DFT results

[DFT (r2SCAN)] ZrCd (P4/nmm): volume per atom = 21.8 Å3/atom
[r²SCAN+rVV10] BaAs2 (Pc): K0 = 38 GPa
[r²SCANh] Ba3MgNb2O9 (P-3m1): magnetic moment = 0.00 Bohr magnetons per atom
[DFT (r2SCAN)] (170) Hf2CuGe4 surface (Cmcm): surface energy per unit area = 1.44 J/m²
[DFT (r2SCAN)] chalcopyrite CuInS2 (I-42d): r2SCAN electronic dielectric constant = 9.18; vs observed: electronic permittivity 6.3 (298 K, from refractive index squared)
[DFT (r2SCAN)] Ni2PdSi (P4/mmm): volume per atom = 11.7 Å3/atom
[hybrid DFT (HSE06)] SrGa4Se7 (Pc), carriers: electrons: smallest principal electron effective mass (HSE06) = 0.16 m0, maximum eigenvalue of the electron effective mass tensor at the HSE06 level = 0.32 m0, assured electron DOS mass mde calculated with the HSE06 hybrid functional = 0.20 m0, electron Fermi-surface complexity factor calculated with the HSE06 hybrid functional = 1, assured HSE06 conduction-band complexity factor = 1, HSE06 minimum direct CB1–CB2 splitting near the CBM = 0.20 eV
[optB86b-vdW] monoclinic N2O4 (P21/c): magnetic moment = 0.00 Bohr magnetons per atom
[DFT (r2SCAN)] (111) Rh2FeAl surface (Fm-3m): surface energy per unit area = 2.45 J/m²
[r²SCAN, without spin-orbit coupling, over all directions] svabite (Ca5(AsO4)3F): me* = 0.51 m0
[PET-MAD, anharmonic (SCPH), on a structure that the potential relaxed and DFT didn't] AgIn2AsTe2 (I-4m2), temperature: 300: lowest static phonon frequency in the supercell at 300 K (SCPH, machine-learned potential) = 15 cm^-1, SCPH static frequency of the lowest cell-doubling phonon at 300 K with an MLIP = 23 cm^-1, anharmonicity score σ^A with quantum zero-point fluctuations at 300 K from SCPH using an MLIP = 0.26, SCPH phonon free energy at 300 K using a machine learning interatomic potential = -58.4 meV atom⁻¹, lowest temperature of dynamical stability from SCPH with an MLIP = 0.0 K, anharmonicity measure σ^A at 300 K without zero-point motion (SCPH, machine-learned potential) = 0.26
[DFT (r2SCAN)] Li8GeO6 (P6_3cm): κph,a (300 K, r2SCAN BTE) = 7.64 W/m-K, κ_lat,b (300 K, BTE, r2SCAN) = 7.64 W/m-K, r2SCAN BTE lattice thermal conductivity along c at 300 K = 7.24 W/m-K, mean free path above which phonons carry half of the heat at 300 K (Boltzmann transport, r²SCAN) = 36.6 nm, isotropic average of the lattice thermal conductivity tensor at 300 K without isotopic disorder (phonon Boltzmann equation, r2SCAN meta-GGA) = 7.69 W/m-K, proportion of heat-carrying phonon scattering due to four-phonon interactions in an r2SCAN BTE calculation at 300 K = 4.3 %
[r²SCANh] LiNbO3-type MgGeO3: high-frequency dielectric constant ε∞ = 3.55, lowest zone-centre optical mode frequency = 248 cm^-1, frequency of the highest optical mode at the Γ point (LO–TO splitting included) = 798 cm^-1
[DFT (r2SCAN)] Fe5Ni7 (C2/m): G = 67 GPa, E = 181 GPa
[r²SCAN+rVV10] SbAsTe3 (C2/m): ΔEf = -0.07 eV atom⁻¹
[DFT (r2SCAN)] Mn4RuAl5 (P4/m): ρ_calc = 5.49 g/cm³, decomposition energy (negative if stable) = 48 meV atom⁻¹, atomisation energy per atom = 4.10 eV atom⁻¹, D(EF) = 0.42 per eV per atom